Computed values

Compound; System; Functional; r_min(Bi–As), charge state q = -1 [Å]; off-centre displacement of the Bi atom at charge -1 [Å]
monoclinic As2Se3; Bi_{Se} defect, 4e site, 2-fold As coordination, ⟨d⟩ = 2.45 Å; HSE06; 2.75; 0.49